Computed values

- orthorhombic CaAuGa2Al intermetallic [#44]: r2SCAN electrons per atom (filled shells, Au 5d) 9.6, band centre from the Fermi level (filled shells, Au 5d) -5.41 eV, electrons per atom (filled shells, Ga 4s) 1.1, band centre from the Fermi level (filled shells, Ga 4s) -6.62 eV, electrons per atom (filled shells, Ga 4p) 2.5, band centre from the Fermi level (filled shells, Ga 4p) -3.21 eV
- orthorhombic NiCu intermetallic [#62]: r2SCAN nearest neighbours (Ni–Ni) 2.45 Å, nearest neighbours (Ni–Cu) 2.47 Å
- trigonal RbBi(SeO4)2 [#147]: r2SCAN calculated least direct gap 3.95 eV, calculated band gap with spin-orbit coupling 3.40 eV
- monoclinic Ag2CdSiSe3S [#8]: r2SCAN+rVV10 electron density of states mass 0.15 m_e, effective density of conduction states at 300 K 1.5e+18 per cm³, distance to the next conduction band 1.58 eV, hole mass 0.88 m_e, hole density of states mass 1.5 m_e, effective density of valence states at 300 K 4.6e+19 per cm³
- hexagonal LiAtO3 [#173]: HSE06 calculated band gap 3.90 eV
- tetragonal yttrium gallium silicide (YGaSi) [#109]: r2SCAN unscreened plasma energy of free electrons 2.29 eV, least unscreened plasma energy over polarisations 2.15 eV, lowest plasmon 15.22 eV, plasmonic quality −ε1/ε2 at 633 nm 0.04, sunlight absorbed by an opaque piece 44 %, daylight through a 10 nm film 25 %
- monoclinic indium chromium sulfide (InCrS2) [#8]: r2SCAN electron mass within layers 0.97 m_e, electron density of states mass 4.1 m_e, effective density of conduction states at 300 K 2.1e+20 per cm³, distance to the next conduction band of its spin 0.07 eV, hole mass 2.4 m_e, hole mass within layers 2.2 m_e
- Ni5GeP [P4/mmm]: r2SCAN states at the Fermi level 0.59 per eV per atom
- Sc2Ru3Si [P63/mmc]: r2SCAN field gradient Vzz (Sc) -0.25 ×10²¹ V/m², field gradient's asymmetry (Sc) 0.00, quadrupole coupling size (Sc) 1.33 MHz, highest NQR line (Sc) 0.285 MHz, field gradient Vzz (Ru) -9.24 ×10²¹ V/m², field gradient's asymmetry (Ru) 0.66
- HfZr3Ge2 [Fmm2]: r2SCAN mean Bader charge (Hf) 0.56 e, mean Bader charge (Zr) 0.88 e, mean Bader charge (Ge) -1.60 e
- hexagonal Ti6ZnSn intermetallic [#187]: r2SCAN states at the Fermi level per eV per atom of its element (Ti 3d) 0.51, states at the Fermi level per eV per atom of its element (Zn 3d) 0.013, states at the Fermi level per eV per atom of its element (Sn 5s) 0.004, states at the Fermi level per eV per atom of its element (Sn 5p) 0.057
- monoclinic C10H18N2NiO8 [#14]: r2SCAN+rVV10 elastic constant (C46) 0.6 GPa